Computed values

crystal & symmetry & case & method & result \\
\hline
ordered Ge0.625Si0.375 & Cm & P at the Si position (P_Si) (site 5 of 6), doped with 8.33% phosphorus & r2SCAN & calculated gap between filled and empty levels 0.000 eV \\
ordered Mg2TiSi0.5Ge0.5O6 & R3 & - & LDA & mean electron mass 1.38 electron masses \\